When hafnium gold carbide (Hf2AuC) (Cmcm) is calculated with r2SCAN, the states at the Fermi level is 0.50 per eV per atom.